Simulation summary

Cu3ScSe3 [R-3]; DFT-r2SCAN; second-order elastic constant C15: -5.4 GPa
BaAuAl2 [R-3m]; DFT-r2SCAN; interband imaginary permittivity ε″ at 3 eV: 9.5; interband imaginary permittivity ε″ at 5 eV: 6.1